Computed values

With SCAN, we obtain for a two-dimensional crystal of HfSSe (+1.6% uniaxial strain along a shortest lattice vector) an ionization potential of 6.11 eV.
With GGA-PBE, we obtain for a two-dimensional crystal of V2O5 (+1.5% uniaxial strain along a shortest lattice vector) an ionization potential of 8.76 eV.
With GGA-PBEsol, we obtain for a sheet of PbPS3 (+1% biaxial strain in its plane) an ionization potential of 6.25 eV.
Calculations on a two-dimensional crystal of AlGa5Se6 with HSE06@PBE (remark: doubtful) yield an ionization potential of 6.24 eV.
With HSE, we obtain for a sheet of In2TeSe (+1% biaxial strain in its plane) an ionization potential of 5.60 eV.
With HSE, we obtain for a sheet of WMoS4 (+0.5% biaxial strain in its plane) an ionization potential of 6.27 eV.
With optB88-vdW, we obtain for a two-dimensional crystal of HfZrP2ICl an ionization potential of 5.81 eV.
With GGA-PBE, we obtain for a two-dimensional crystal of InSe (+1.6% uniaxial strain in its plane, at right angles to a shortest lattice vector, other dimensions held) an ionization potential of 5.90 eV.
With PBE+D3, we obtain for a two-dimensional crystal of ordered In0.75Ga0.25S (-0.5% biaxial strain in its plane) (remark: doubtful) an ionization potential of 6.38 eV.
With HSE06@PBE, we obtain for a two-dimensional crystal of GeAsSe an ionization potential of 6.18 eV.
Calculations on a two-dimensional crystal of ordered HfSe0.75S1.25 (-1.2% biaxial strain in its plane) with HSE06@PBE yield an ionization potential of 6.19 eV.
Calculations on a two-dimensional crystal of Ga6Te3Se2S with PBE+D3(BJ) (remark: doubtful) yield an ionization potential of 4.52 eV.
With r²SCAN, we obtain for a two-dimensional crystal of In6Se5S an ionization potential of 6.29 eV.
With rVV10, we obtain for a two-dimensional crystal of Bi2In2As3Br3 (remark: doubtful) an ionization potential of 5.65 eV.
Calculations on a sheet of GaSbSeTe2 with HSE06@PBE (remark: doubtful) yield an ionization potential of 5.43 eV.
Calculations on a sheet of In4Se3S (+1% biaxial strain in its plane) with HSE06@PBE (remark: doubtful) yield an ionization potential of 6.37 eV.
With GGA-PBE, we obtain for a sheet of Bi2S3 an ionization potential of 6.46 eV.
Calculations on a two-dimensional crystal of ordered W0.5Mo0.5O3 with GGA-PBEsol (remark: doubtful) yield an ionization potential of 8.74 eV.
Calculations on a two-dimensional crystal of ordered MoS1.5Se0.5 with r²SCAN (remark: doubtful) yield an ionization potential of 6.14 eV.
With PBE0@PBE, we obtain for a sheet of Sb2S3 an ionization potential of 6.00 eV.
With PBE+D3(BJ)+SOC, we obtain for a two-dimensional crystal of Sb2SeTe2 (-1% uniaxial strain along a shortest lattice vector) (remark: doubtful) an ionization potential of 5.30 eV.
Calculations on a two-dimensional crystal of Sb2OTe2 with HSE06@PBE yield an ionization potential of 5.02 eV.
Calculations on a sheet of AlNbAs2Br2 with HSE06@PBE (remark: doubtful) yield an ionization potential of 5.54 eV.
Calculations on a two-dimensional crystal of BiSbTe3 with GGA-PBE yield an ionization potential of 5.17 eV.
With GGA-PBEsol, we obtain for a two-dimensional crystal of Sb2Ge3O9 an ionization potential of 6.43 eV.
With GGA-PBE, we obtain for a sheet of GeSb2Se2Te2 (remark: doubtful) an ionization potential of 4.37 eV.
Calculations on a sheet of MoSSe (+2% biaxial strain in its plane) with DFT-LDA (remark: doubtful) yield an ionization potential of 5.66 eV.
Calculations on a two-dimensional crystal of ordered Sb2S1.5Te1.5 (+1% biaxial strain in its plane) with GGA-PBE (remark: doubtful) yield an ionization potential of 5.98 eV.
With vdW-DF-cx, we obtain for a two-dimensional crystal of Tl4O3 (+2% biaxial strain in its plane) an ionization potential of 4.61 eV.
With GGA-PBEsol, we obtain for a two-dimensional crystal of Bi2Te3 an ionization potential of 5.40 eV.
With GGA-PBEsol, we obtain for a two-dimensional crystal of AuBr (+3% uniaxial strain in its plane, at right angles to a shortest lattice vector) an ionization potential of 5.29 eV.
Calculations on a two-dimensional crystal of ordered GeS0.5Se0.5 with LAK (remark: doubtful) yield an ionization potential of 4.25 eV.